Calculated properties

## 3C-SiC in F-43m, Mg on C's site, neutral, Mg relaxed off the site, like an interstitial beside a vacancy
r2SCAN + T-matrix results
remark: not checked against measurements
lowest resonant phonon-scattering frequency (sharp or broad, from the scattering phase shifts): 5.5 THz

## alpha-Al2O3 in R-3c, Zr on Al's site, charge +1
r2SCAN + T-matrix results
remark: not checked against measurements; the defect's scattering is probably a little low; a charged defect's resonance can depend on the cell's size
lowest resonant phonon-scattering frequency (sharp or broad, from the scattering phase shifts): 4.2 THz

## w-AlN, N-site H (H$_\text{N}$), neutral, H relaxed off-center, resembling a vacancy-interstitial pair
r2SCAN + T-matrix results
remark: not checked against measurements
lowest resonant phonon-scattering frequency (sharp or broad, from the scattering phase shifts): 4.8 THz